DFT results

Calculations on ordered ScGa0.5Al0.5 in Fm-3m with MS-B86bl (remark: doubtful) yield a mean magnitude of the group velocity on the Fermi surface of 3.671 10⁵ m/s.

Calculations on InYSn2 in P4/mmm with HSE06 hybrid DFT (remark: doubtful) yield a mean magnitude of the group velocity on the Fermi surface of 7.203 10⁵ m/s.

With HSE06 hybrid DFT, we obtain for SnCoGe in F-43m (remark: doubtful) a mean magnitude of the group velocity on the Fermi surface of 8.008 10⁵ m/s.

Calculations on ZrTiAgIn in P4mm (on the lattice of ZrTiCuIn) with HSEsol (remark: doubtful) yield a mean magnitude of the group velocity on the Fermi surface of 3.722 10⁵ m/s.

With DFT-LDA, we obtain for CaCd2In in Fm-3m (remark: doubtful) a mean magnitude of the group velocity on the Fermi surface of 10.25 10⁵ m/s.

With optB88-vdW, we obtain for PdCuSi2 in P4/mmm (remark: doubtful) a mean magnitude of the group velocity on the Fermi surface of 7.957 10⁵ m/s.

Calculations on AgIn2 in P4/mmm with HSE06 hybrid DFT (remark: doubtful) yield a mean magnitude of the group velocity on the Fermi surface of 12.44 10⁵ m/s.

Calculations on MgScGa2 in P4/mmm with AM05 (remark: doubtful) yield a mean magnitude of the group velocity on the Fermi surface of 7.738 10⁵ m/s.

With revTPSS, we obtain for RuCuAl2 in R3m (keeping the AgCuAl2 lattice) (remark: doubtful) a mean magnitude of the group velocity on the Fermi surface of 4.482 10⁵ m/s.

With vdW-DF3-opt2, we obtain for PtCdAgZn in P4mm (on the lattice of PtAuAgZn) (remark: doubtful) a mean magnitude of the group velocity on the Fermi surface of 8.417 10⁵ m/s.

Calculations on Cu2In in R3m (keeping the Ag2In lattice) with LDA (VWN) (remark: doubtful) yield a mean magnitude of the group velocity on the Fermi surface of 9.103 10⁵ m/s.

Calculations on SrMgIrGa in R3m (keeping the SrMgNiGa lattice) with DFT-LDA (remark: doubtful) yield a mean magnitude of the group velocity on the Fermi surface of 4.748 10⁵ m/s.

Calculations on Ca2AgIn in P4/mmm with TPSS (remark: doubtful) yield a mean magnitude of the group velocity on the Fermi surface of 4.952 10⁵ m/s.

With HSE06 hybrid DFT, we obtain for InYAuAg in F-43m (remark: doubtful) a mean magnitude of the group velocity on the Fermi surface of 9.147 10⁵ m/s.

With optB86b-vdW, we obtain for Hf2ZnN in R-3m (+2.4% (0001) biaxial strain, out-of-plane dimension fixed) (remark: doubtful) a mean magnitude of the group velocity on the Fermi surface of 4.465 10⁵ m/s.

Calculations on CaLu2Ru in P4/mmm (keeping the CaY2Ru lattice) with LAK (remark: doubtful) yield a mean magnitude of the group velocity on the Fermi surface of 3.616 10⁵ m/s.